{"formula": "gas-phase reaction TiCp(OMe)3 + NH3 → TiCp(NH2)(OMe)2 + MeOH", "xc": "ωB97M(2)//PBE0-D3(BJ)", "remark": "not checked against measurements", "reaction enthalpy at 298 K [kJ/mol]": 63.9}
{"formula": "gaseous RuO3F2", "case": "name: difluorotrioxoruthenium", "xc": "ωB97M-V//ωB97X-D3(BJ)", "remark": "spin-contaminated", "F 2p share of the orbital emptied by vertical ionization [%]": 54, "O 2p share of the orbital emptied by vertical ionization [%]": 25, "Ru 4d share of the orbital emptied by vertical ionization [%]": 19, "root-mean-square radius of the orbital emptied by vertical ionization [Å]": 1.7}
{"formula": "the gas-phase dissociation GaMe(NMe3) → GaMe + NMe3", "xc": "PBE0-D3(BJ)//ωB97X-D3(BJ)", "remark": "not checked against measurements", "bond dissociation energy at 0 K [eV]": 0.48}
{"formula": "gas-phase reaction Ti(iPr)Cl3 → TiCl3 + iPr", "xc": "PBE0-D3(BJ)", "Ti-C distance to the leaving ligand in the reactant [Å]": 2.029, "total Wiberg-Mayer bond order to the leaving ligand": 0.90, "relaxed force constant of the bond that breaks [N/m]": 196, "Bader charge on the leaving ligand in the reactant [e]": -0.26, "electronic dissociation energy to unrelaxed fragments [kJ/mol]": 237}